Ba2TeS [P4/mmm] by revPBE => mixing energy relative to BaS and BaTe in the Fm-3m structure 84.74 meV atom⁻¹
Ba4TeS3 [Pm-3m] by PW91 (remark: doubtful: it includes the strain energy of another functional's geometry) => mixing energy relative to BaS and BaTe in the Fm-3m structure 72.43 meV atom⁻¹